First-principles data

We ran r2SCAN + spin-orbit coupling on kosnarite (KZr2(PO4)3) and found that its valence spin splitting is 0.00 meV, its valence spin splitting coefficient α is 0.00 eV Å, its conduction spin splitting is 0.00 meV and its conduction spin splitting coefficient α is 0.00 eV Å.
When HfB (Cmcm) is calculated with r²SCAN, the shear modulus is 176 GPa, the Young's modulus is 410 GPa, the Poisson ratio is 0.16, the density is 12.2 g/cm³, the hydrostatic bulk modulus is 203 GPa and the universal anisotropy index is 0.14. Experiment gives HfB (cubic B1, Fm-3m) a density of 12.8 g/cm³ (theoretical, from lattice).
When BaRh2Sn (Pmmn) is calculated with r²SCAN, the nearest neighbours (Rh–Sn) is 2.65 Å and the nearest neighbours (Ba–Rh) is 3.31 Å.
When monoclinic Sc3Co2Ga7 (No. 10) is calculated with r²SCAN, the mean Bader basin volume (Sc) is 11.9 Å³, the mean Bader basin volume (Co) is 16.2 Å³ and the mean Bader basin volume (Ga) is 18.7 Å³.
We ran r²SCAN on tetragonal LaRuGe (No. 129) and found that its states at the Fermi level is 0.81 per eV per atom.
We ran r2SCAN shifted to the HSE06 gap on monoclinic BiMoO4Cl (No. 12) and found that its refractive index at long wavelengths is 2.09, its electronic permittivity is 4.38, its refractive index at 589 nm is 2.16, its birefringence at long wavelengths is 0.133, its birefringence at 589 nm is 0.149 and its Abbe number is 22.
We ran r²SCAN on tetragonal BaMg2Si (No. 129) and found that its volume is 28.2 Å³/atom.
We ran r2SCAN+rVV10 shifted to the HSE06 gap on tetragonal RbPdAsS4 (No. 140) and found that its onset of direct absorption at 1 per μm is 3.18 eV, its theoretical onset above band gap is 0.56 eV, its onset of direct absorption at 10 per μm is 3.45 eV, its direct absorption at 589 nm is 0.00 per μm and its efficiency of an ideal solar cell 0.5 μm thick by direct absorption is 2.8 %.
When Ba2V2OSe2F2 (I4/mmm) is calculated with r²SCAN, the electrons per atom (filled shells, Se 4p) is 5.0, the band centre from the valence band top (filled shells, Se 4p) is -4.21 eV, the electrons per atom (filled shells, F 2p) is 5.7 and the band centre from the valence band top (filled shells, F 2p) is -6.55 eV.
We ran r²SCAN on orthorhombic PaNp2S6 (No. 71) and found that its net moment is 0.78 μB/atom.
When orthorhombic YRuSi2 (No. 62) is calculated with r²SCAN, the interband ε2 (3 eV) is 11 and the interband ε2 (5 eV) is 9.3.
When monoclinic Cu2HfTe3 (No. 12) is calculated with HSE, the theoretical band gap is 0.55 eV.
We ran r2SCAN+rVV10 on HfGeSe4 (Cmc21) and found that its nearest neighbours (Se–Se) is 2.36 Å, its nearest neighbours (Ge–Se) is 2.46 Å and its nearest neighbours (Hf–Se) is 2.73 Å.
We ran r2SCAN+rVV10 on monoclinic Cs2CeAc2S6 (No. 12) and found that its energy of formation is -2.12 eV/atom.
We ran r²SCAN on orthorhombic CaNiAg (No. 74) and found that its mean Bader charge (Ca) is 1.30 e, its mean Bader charge (Ni) is -0.58 e and its mean Bader charge (Ag) is -0.73 e.
When ScO (R-3m) is calculated with r²SCAN, the mean Bader basin volume (Sc) is 14.3 Å³ and the mean Bader basin volume (O) is 14.2 Å³.